Simulation summary

## the aqueous cleavage of the Si-Si bond of Si(SiH3)2(OH)-SiH3 (a cluster model of silicon) by water, 4 further explicit waters, in pure water, an alternative to the lowest path found, associative path
r2SCAN-D4/SMD//B3LYP-D4 results
remark: this method missed its lab check
Gibbs energy of activation at 25 °C taken as the largest increase from the reactants or any preceding minimum: 101.5 kJ mol⁻¹

## Mg/Zr co-doped rocksalt GaN with 4.17% Mg and 4.17% Zr on the cation sites, stress-free, one quasi-random Ga44Mg2Zr2N48 cell
LDA results
remark: the same calculation in r2SCAN+rVV10 missed its lab check
total energy relative to the wurtzite structure: 739.5 meV per formula unit

## layered hexagonal (held flat) AlN with Lu on 33.3% of the cation sites, clamped to the wurtzite phase's (0001) plane at 0% biaxial strain, one quasi-random Al32Lu16N48 cell
LDA results
remark: not checked against measurements
lattice parameter a: 3.290 Å
c-axis lattice parameter: 4.603 Å

## an O vacancy in amorphous In-Zn oxide (In:Zn = 5:1), 174-atom sample no. 4
HSE06 (relaxed in HSE06) + transition-state theory with r2SCAN prefactors results
remark: a learned potential made the glass; not checked against measurements; corrected for the glass's own relaxation
Arrhenius Ea of defect diffusivity D, charge +2, 100–400 °C: 1.21 eV
log D0 (base 10, D0 in cm²/s) from the Arrhenius relation D = D0 exp(-Ea/kT), q = +2, 100 to 400 °C: -2.1

## otherwise H-covered Si0.25Ge0.75(001)-2×1, band of the Si-Si stretch of SiH3 bonded to Si (mixed with the motion of the slab's own bonds; 2 modes per cell) at the reacting site after the step Si2H6(g) → SiH3* + SiH3* (at the two atoms of one dimer (bare Si and bare Si)), 2.5 nm² cell
r2SCAN+rVV10 results
remark: the product may have lower forms
average length of the stretching bonds: 2.332 Å
Cartesian spring constant between the bonded atoms along the internuclear axis: 9.2 eV/Å²
proportion of the band due to the named motion: 69 %

## amorphous indium-zinc oxide (1:3 In:Zn), In atom (with a share of the trapped electrons; neighbours O at 2.07, 2.12, 2.15 and 2.21 Å; nearest metal Zn at 2.84 Å; 2.03 Å from the defect) at an O vacancy (charge 0; the missing O was bonded to 2 In and 2 Zn; nearest metals Zn at 1.6 Å, In at 2.0 Å, Zn at 2.2 Å, In at 2.6 Å and Zn at 2.7 Å)
LAK ΔSCF on r2SCAN geometries results
remark: not checked against measurements; a learned potential made the glass; it may ionize in a larger cell
In 3d core-level binding energy shift relative to the In average in the defect-free film: -0.40 eV

## amorphous InGaZnO4 (cooled at 270 K/ps), Ga atom (with a share of the trapped electrons; neighbours O at 1.84, 1.97 and 1.98 Å; nearest metal In at 2.93 Å; 1.61 Å from the defect) at an O vacancy (charge 0; the missing O was bonded to 1 In, 1 Ga and 1 Zn; nearest metals Ga at 1.6 Å, In at 2.4 Å, Zn at 2.5 Å, Zn at 2.8 Å and In at 3.0 Å)
LAK on r2SCAN geometries results
remark: such values missed their lab check; a learned potential made the glass; it may ionize in a larger cell
C_Q (e²qQ/h) of ⁷¹Ga: -18.7 MHz
asymmetry ηQ of the quadrupole coupling tensor: 0.50

## bare (111)-oriented aluminum surface, C atom (in C2H6N; bonded to 3 H and N; one of 2 alike) of the adsorbed product of the step SiMe3* → SiMe2* + Me* (earlier: SiMe3(NMe2) dissociates at its bond to NMe2), coverage 0.91 per nm²
PBEsol ΔSCF on r2SCAN+rVV10 geometries results
remark: not checked against measurements; the product may have lower forms
C 1s binding energy plus the adsorbate-free surface's work function, minus the 1s binding energy of C bonded to 3 H and one N in gas-phase Me3SiNMe2: -1.30 eV

## gas-phase reaction Mo(cyclo[CH2CHCHCHCHCHCH])(CO)2 + SiF(OH)(OSiH3)2 → MoH(cyclo[CH2CHCHCHCHCHCH])(OSiF(OSiH3)2)(CO)2, second reactant: a molecular model of a silanol beside a fluoride; surface modeled: silica
ωB97X-D3(BJ) results
remark: a species has a lower, rearranged form
H···O separation in the product after cleavage of this bond: 3.53 Å
Mayer bond order (MBO) of the cleaved H–O bond in the product: 0.00
Mo–H internuclear separation for the product's new bond: 1.70 Å
Mayer bond order between the newly bonded Mo and H atoms in the product: 0.79
Mo–O internuclear separation for the product's new bond: 2.09 Å
Mayer bond order between the newly bonded Mo and O atoms in the product: 0.55

## HZO (Pc), aluminum on the hafnium site (Al_Hf), polar orthorhombic phase, Hf and Zr in alternate (001) planes, charge 0, spin 1/2, about C1 symmetry, nucleus: O with 1 Al at 1.97 Å, 1 Zr at 2.40 Å and 1 Hf at 2.44 Å, with the most spin
PBEsol on HSE06 geometries results
remark: a lower, rearranged state exists
isotropic ¹⁷O HFCC: -26.9 MHz
anisotropic ¹⁷O hyperfine coupling constant b (A∥ = a + 2b): -92.2 MHz
electric quadrupole interaction constant eQV_zz/h of O-17: -9.04 MHz
Voronoi spin population of the atom: 0.619 electrons

## Si vacancy near the pseudomorphic Si0.75Ge0.25/Si(001) interface, 4.8 Å into the Si from interface 1, at a site bonded to 4 Si
TASK results
remark: one site in one model; the same calculation in HSE06 missed its lab check
Et − Ev (0/-1), Si0.75Ge0.25: 0.37 eV
Et − Ev (-1/-2), Si0.75Ge0.25: 0.43 eV

## a-SiO2 with a surface OH coverage of 4.1 per nm², reaction O-[C4H12NSi]* + Hf(NO3)4 → O-Hf(NO3)3* + [C4H12NSi]NO3 at a full inhibitor layer of bis(dimethylamino)dimethylsilane (bound by SiMe2(NMe2)2 + H* → SiC4H12N* + C2H7N; 2.1 per nm²), 1.45 nm² cell, gas at 10 Pa
transition-state theory on r2SCAN+rVV10 results
remark: not checked against measurements; one patch of a glass that a learned potential made; the slab has a lower form; with estimated vibrations
log10 of the net rate per site in s⁻¹ at 150 °C, ignoring competing reactions: -23.7
log10 of the net rate per site in s⁻¹ at 250 °C, ignoring competing reactions: -19.6
log10 of the net rate per site in s⁻¹ at 350 °C, ignoring competing reactions: -16.8